First-principles data

[r²SCAN] petedunnite (CaZnSi2O6) in C2/c: G = 62 GPa, elastic modulus = 158 GPa
[r²SCAN] K2NiF4-type Sr2MnO4: G = 85 GPa, elastic modulus = 211 GPa
[r²SCAN] cubic La2Sn2O7 (lanthanum stannate) in Fd-3m: G = 86 GPa, elastic modulus = 220 GPa
[r²SCAN] rhombohedral Sc2Ni3Ir in R-3m: G = 69 GPa, elastic modulus = 184 GPa
[r2SCAN+rVV10] monoclinic Ni7Si3 in C2/m: G = 80 GPa, elastic modulus = 213 GPa
[r²SCAN] triclinic Ba4AuSn11O16 in P1: G = 15 GPa, elastic modulus = 39 GPa
[r²SCAN] tetragonal Sc2Mg2Cu in I4/mmm: G = 34 GPa, elastic modulus = 86 GPa
[r²SCAN] monoclinic Ca3Al2N4 in C2/c: G = 76 GPa, elastic modulus = 188 GPa